Calculated properties

[RPBE//rev-vdW-DF2] the reaction AlH3(N(CH3)3)* → AlH2(N(CH3)3)* + H* on Al-terminated Al3Ta(110) precovered with 17.2 Al per nm², 1.4 nm² cell: E_a from the adsorbed reactant = 0.37 eV, E_TS relative to the gas-phase reactant = 0.36 eV
[optB88-vdW//rev-vdW-DF2] the reaction CH3C(CH)C(CH2)CH3* → CH3C(CH)C(CH)CH3* + H* on Al/Ru-terminated RuAl(110) (remark: the same calculation in rev-vdW-DF2 missed its lab check): E_a from the adsorbed reactant = 0.50 eV
[RPBE//rev-vdW-DF2] reaction N2H4* → 2 NH2* on Ir(111) precovered with 1.9 hfac per nm², 1.61 nm² cell, hfac: hexafluoroacetylacetonate (remark: the barrier may be too low, as DFT didn't follow the whole path): E_a from the adsorbed reactant = 0.41 eV
[RPBE//rev-vdW-DF2] Cl loss from SiCl3N(C(CH3)(NCH(CH3)2))(CH(CH3)2)* to give SiCl2N(C(CH3)(NCH(CH3)2))(CH(CH3)2)* + Cl* on CoSi2(110) (Co/Si-terminated) (remark: a lower, chelated state may have been missed; the reactant is unbound in this method, so this means little): E_a from the adsorbed reactant = 1.01 eV
[r²SCAN+rVV10//rev-vdW-DF2] decomposition of (CH3)2NNH2* to CH3N(CH2)NH2* + H* on the (0001) surface of ruthenium precovered with ethylbenzene at 1.3 molecules per square nanometer, 1.59 nm² cell, PhEt: ethylbenzene (remark: the same calculation in rev-vdW-DF2 missed its lab check on clean surfaces' barriers): E_a from the adsorbed reactant = 0.71 eV
[rev-vdW-DF2] the reaction SiBrN(CH3)2* → SiN(CH3)2* + Br* on Mo/Si-terminated tetragonal MoSi2(110) (remark: this method missed its lab check; the saddle has no imaginary mode on a rigid slab): E_a from the adsorbed reactant = 0.33 eV
[RPBE//rev-vdW-DF2] reaction Rh(MeCp)(chd)* → Rh(MeCp)* + chd* on Rh(111) precovered with 1.3 (MeCp) per nm², 1.57 nm² cell, chd: 1,3-cyclohexadiene (remark: the barrier may be too high, as the path starts above the reactants' lowest state; the saddle is mainly another motion than the bond's breaking; the reactant is unbound in this method, so this means little): E_a from the adsorbed reactant = 1.67 eV
[optB88-vdW//rev-vdW-DF2] splitting of surface-bound Ta(CH3)2(NH)Cl into surface-bound Ta(CH3)2Cl and NH on the nitrogen-terminated (10-11) face of the epsilon phase of TaN (remark: the same calculation in rev-vdW-DF2 missed its lab check): E_a from the adsorbed reactant = 0.84 eV
[rev-vdW-DF2] CO* → C* + O* reaction on the mixed aluminum/cobalt-terminated CoAl(110) carrying 6.6 CO nm⁻², surface cell area 0.91 nm² (remark: this method missed its lab check on clean surfaces' barriers; the layer rearranges into a higher form than its reference, and a lower one may exist): E_a from the adsorbed reactant = 1.75 eV, E_a,rev (from separately adsorbed products) = 1.84 eV, coverage-induced shift of the transition-state energy from its clean-surface value, both relative to the gas phase = 0.39 eV
[rev-vdW-DF2] surface reaction NH3_ads → NH2_ads + H_ads on Mo(321) with 2.7 × 10¹⁴ cm⁻² of preadsorbed CH2CHCH2, surface cell area 1.11 nm² (remark: this method missed its lab check on clean surfaces' barriers): E_a from the adsorbed reactant = 0.59 eV, E_a,rev (from separately adsorbed products) = 1.87 eV, coverage-induced shift of the transition-state energy from its clean-surface value, both relative to the gas phase = 0.29 eV
[RPBE//rev-vdW-DF2] AlClF2(a) → AlF2(a) + Cl(a) on the Al-terminated (100) face of NiAl: E_a from the adsorbed reactant = 0.28 eV, E_TS relative to the gas-phase reactant = -1.76 eV
[r²SCAN+rVV10//rev-vdW-DF2] CH3CHNCH3(a) → CH3CNCH3(a) + H(a) on the Al-terminated (10-11) face of Ni2Al3 (remark: the same calculation in rev-vdW-DF2 missed its lab check): E_a from the adsorbed reactant = 0.58 eV, E_TS relative to the gas-phase reactant = -1.84 eV